DFT results

Calculations on GaN(0001) with 0.75 ML F (relative to top-layer Ga) and 7.6 HF nm⁻² adsorbed (in-plane supercell area: 1.05 nm2) with r2SCAN+rVV10 (remark: a rebuilt layer, which a real surface needn't reach; from a provisional projection; the polar slab has an unscreened field) yield a bond-averaged ICOHP before surface treatment for the surviving backbonds to F and N of a surface Ga atom to which the treatment attaches 1 new F of -5.23 eV and an ICOHP averaged over the intact back bonds from surface Ga carrying 1 added F to its F and N neighbors, after modification of -5.13 eV.
Calculations on breakdown of Mo(CH2CHCH2)4* into Mo(CH2CHCH2)3* and CH2CHCH2* on an Mo(110) surface carrying a preadsorbed H layer of 11.4 atoms per nm² (periodic surface cell of 1.75 square nanometres) with harmonic transition-state theory on RPBE//rev-vdW-DF2 (remark: may be too fast, as any rise to the separated fragments isn't counted; the reactant is unbound in this method, so this means little) yield a log10 k_f(200 °C) in s⁻¹ of 3.6, a log10 k_f(300 °C) in s⁻¹ of 5.3 and a log10 k_f(400 °C) in s⁻¹ of 6.5.
With HSE06 (partly with r2SCAN force constants) + T-matrix and Boltzmann transport, we obtain for a substitutional strontium impurity at the indium site in cubic InP (space group F-43m, No. 216) (-1 charge state, 1 × 10²⁰ defects per cm³, excluding phonon scattering by free carriers) (remark: the same calculation in r2SCAN missed its lab check on dopants that give free carriers; the defect's scattering is probably a little low) a phonon thermal conductivity at 200 K of 32.8 W/mK, a phonon thermal conductivity at 400 K of 18.9 W/mK and a phonon thermal conductivity at 600 K of 13.1 W/mK.
Calculations on rock-salt AlN co-doped with 12.5 at.% Ga and 12.5 at.% La (cation basis) (zero stress, one Al36Ga6La6N48 special quasirandom structure (SQS)) with r2SCAN+rVV10 yield an ECN(Al) of 4.7, a mean interatomic distance from Al to its bonded neighbors of 1.988 angstrom, an ECN(La) of 5.8, a mean interatomic distance from La to its bonded neighbors of 2.459 angstrom, an ECN(Ga) of 4.6 and a mean interatomic distance from Ga to its bonded neighbors of 2.051 angstrom.
With r2SCAN on r2SCAN+rVV10 geometries, we obtain for a C atom (in C4H10AlO2; bonded to 3 H and C; one of 2 alike) of the adsorbed product of the step O-AlMe(OiPr)* + H2O2 → O-Al(OMe)(OiPr)* + H2O (earlier: AlMe2(OiPr) monomer binds at O-H and loses Me as CH4) on hydroxyl-covered (0001) face of alpha-Al2O3 bearing 15.3 bridged OH groups per square nanometre (coverage = 0.73/nm2) (remark: the product may have lower forms) a ground-state Bader charge of C of -0.01 e, a Bader charge on core-ionised C, counting the hole's positive charge of -1.09 e, a Bader electrons gained by the adsorbate upon core-hole creation (overestimates the charge transfer) of 0.07 and a range (max − min) of C 1s shifts over like atoms in the initial-state approximation of 0.13 eV.
Calculations on a surface O atom (bonded to C and Si, and to Hf of the adsorbate; 0.8 Å below the adsorbate-free surface's top heavy atom) beside intact adsorbed HfCl4 on (101) face of alpha-cristobalite (SiO2) bearing 4.9 OCH3 groups per square nanometer (coverage = 0.61/nm2) with r2SCAN ΔSCF on r2SCAN+rVV10 geometries (remark: its lab check passed, but had no case like this) yield an O 1s binding energy (referenced to the vacuum level of the adsorbate-free surface, calibrated to one measured line) of 538.08 eV, an O 1s binding energy shift relative to the substrate peak of 1.23 eV, an O 1s initial-state shift vs. the substrate line of 1.38 eV and a screening component of the substrate-referenced oxygen 1s binding-energy shift of -0.15 eV.
Calculations on a near-interfacial O vacancy in the HfO2/GaAs(001) heterostructure (Ga-terminated substrate) (0.1 Å into the GaAs from interface 1, the upper cation-terminated (001) face of GaAs against HfO2, total charge 0, reaction: the O vacancy + H2 → 2 H on its cations) with r2SCAN+rVV10 (remark: one path at one site in one model; the products have a lower arrangement; not checked against measurements) yield a reverse reaction barrier of 1.10 eV and an energy of reaction (final minus initial state) of 0.33 eV.
Calculations on the gas-phase abstraction Zn(C2H5)2 + NH2 → Zn(CH3CH)(C2H5) + NH3 with ωB97X-D3(BJ) yield an entropy of the doublet transition state relative to the separated reactants at 298 K and 1 bar of -127.8 J/(mol K) and a vibrational zero-point component of Δ‡H on the doublet PES referenced to the separated reactants of -2.6 kJ/mol.
Calculations on the reaction B-N-H* + AlMe3 → B-N-AlMe2* + CH4 (next cycle's ligand exchange; following N-H* + BCl3 → N-BCl2* + HCl and then N-BCl2* + NH3 → N-BCl(NH2)* + HCl and then N-BCl(NH2)* + NH3 → N-B(NH2)2* + HCl; the grafted B is bonded to one NH of the surface) on β-Si3N4(0001) with 6.0 NH2 and 6.0 NH per nm² (1.50 nm² cell) with transition-state theory on rev-vdW-DF2//r2SCAN+rVV10 (remark: r2SCAN+rVV10 missed its lab check on barriers) yield a log10 of the reaction rate per free site (s⁻¹) from the gas phase at 1 Torr and 200 °C of 0.8, a log10 of the reaction rate per free site (s⁻¹) from the gas phase at 1 Torr and 300 °C of 0.5, a log10 of the reaction rate per free site (s⁻¹) from the gas phase at 1 Torr and 400 °C of 0.3, a decadic logarithm of the unimolecular rate constant (s⁻¹) for reaction of the adsorbed complex at 100 °C of -1.5, a decadic logarithm of the unimolecular rate constant (s⁻¹) for reaction of the adsorbed complex at 200 °C of 1.6 and a decadic logarithm of the unimolecular rate constant (s⁻¹) for reaction of the adsorbed complex at 300 °C of 3.6.
Calculations on CH3CH2I* → C2H5* + I* on Ru(0001) with 1.9 chd per nm² (1.59 nm² cell, chd: 1,3-cyclohexadiene) with harmonic transition-state theory on RPBE//rev-vdW-DF2 (remark: further bonds break past the saddle) yield a log10 k_f(200 °C) in s⁻¹ of 11.6, a log10 k_f(300 °C) in s⁻¹ of 11.8, a log10 k_f(400 °C) in s⁻¹ of 11.9 and a base-10 logarithm of the per-site reverse rate constant in s⁻¹ at 300 °C and unit coverages of 1.5.
Calculations on CH3C(CH2)N* → CH3CN* + CH2* on Si-terminated CoSi2(111) with 16.1 preadsorbed Si atoms/nm² (periodic surface cell of 1.12 square nanometres) with RPBE//rev-vdW-DF2 yield an energy barrier for the surface reaction from the adsorbed initial state of 2.00 eV, a reverse E_a relative to isolated adsorbed products of 0.61 eV and a coverage-induced shift of the transition-state energy from its clean-surface value, both relative to the gas phase of 0.48 eV.
With TASK on r2SCAN geometries, we obtain for α-Ga2O3 (R-3c) with Si on 6.25% of the Ga sites (2.6×10²¹ cm⁻³) (periodic array of neutral dopants, at the undoped r2SCAN lattice, no spin-orbit coupling) (remark: not checked against measurements) an rms electron–defect scattering matrix element of the dopant multiplied by supercell volume Ω, for q = 0.86 Å⁻¹ at 1.91 eV from the conduction band edge of 28 eV Å³.